DFT results

With DFT-r2SCAN, we obtain for the (310) surface of rutile GeO2 [P42/mnm] a surface formation energy of 1.4 J/m^2.
With DFT-r2SCAN, we obtain for a (110) slab of Zn26PdO27 [No. 139] a surface formation energy of 0.8 J/m^2.
With DFT-r2SCAN, we obtain for a (011) slab of W2C [No. 58] a surface formation energy of 2.5 J/m^2.
Calculations on a (111) slab of Ti2NiPd5 [No. 63] (spin-unpolarized) with DFT-r2SCAN yield a surface formation energy of 2.0 J/m^2.
With r2SCAN+U, we obtain for a (100) slab of MnGa2O4 [No. 227] (remark: may be polar) a surface formation energy of 1.7 J/m^2.
Calculations on the (061) surface of Fe2GeB2 [Cmmm] with DFT-r2SCAN yield a surface formation energy of 0.7 J/m^2.
With DFT-r2SCAN, we obtain for a (11-23) slab of Cu2CdGe3S8 [No. 166] a surface formation energy of 0.3 J/m^2.
With r2SCAN+rVV10, we obtain for a (10-11) slab of MgSb2O6 [No. 150] (remark: may be polar) a surface formation energy of 1.6 J/m^2.
With DFT-r2SCAN, we obtain for a (111) slab of Ca2As2O7 [No. 227] a surface formation energy of 1.3 J/m^2.
With DFT-r2SCAN, we obtain for a (311) slab of ErPt2 [No. 227] a surface formation energy of 1.7 J/m^2.
With r2SCAN+rVV10, we obtain for a (102) slab of BaNi2Ge2 [No. 139] (spin-unpolarized) a surface formation energy of 1.1 J/m^2.
Calculations on the (010) surface of InGaO3 [Pna21] with DFT-r2SCAN yield a surface formation energy of 1.4 J/m^2.